First-principles data

HSE06-D3(BJ)//r²SCAN+rVV10 with a CCSD(T) cluster correction predicts that the etch step (*CH2)Si(CH3)3 + HF(g) → *CH3 + SiF(CH3)3(g) (HF breaking the last Si-C back bond) on hydroxylated (101) face of α-cristobalite (SiO₂) bearing 4.9 Q³ silanols per nm² (simulation box with 1.63 nm² in-plane area) (remark: r2SCAN+rVV10 missed its lab check on barriers) has a reaction barrier measured from the adsorbed initial state of 1.67 eV, a transition state energy E_TS referenced to the free reactants of 1.06 eV and an E(TS) − E(adsorbed products) of 2.88 eV.
rev-vdW-DF2//r²SCAN+rVV10 gives the etch step (*Ge)GeF3 + HCl(g) → *GeH + GeClF3(g) (HCl breaking the last Ge-Ge back bond; once the site has reacted with 2 HF) on Ge(111), with one H on each top Ge atom (1.25 nm² cell) (remark: r2SCAN+rVV10 missed its lab check on barriers) a reaction barrier measured from the adsorbed initial state of 1.39 eV and a transition state energy E_TS referenced to the free reactants of 1.09 eV.